1. In2Ga3AlSb6 (#115), Ge_Sb center (site 1 of 3), 1 in 12: BEEF-vdW substitution energy 0.71 eV
2. Rb4IBr3F4 (#38): HSE excess enthalpy over a mechanical mixture of I4/mmm RbIF and I4/mmm RbBrF -7.768 meV atom⁻¹